Simulation summary

1. a-SiO$_{2}$ with a low mass density, one NH3 molecule, bottleneck geometry for a single cell: centre to nearest atom of the empty glass 2.58 Å, ring composition 9 Si and 9 O, shortest guest–glass separation H···O 2.24 Å: rev-vdW-DF2 on r2SCAN+rVV10 geometries (remark: not checked against measurements; the glass is a bond-switching model) energy barrier for permeation from the gas phase to the highest saddle point on the most favourable path through the glass -0.09 eV, diffusion activation energy E$_{D}$ (maximum along the most favourable pathway through the glass, measured from the most stable site) 0.64 eV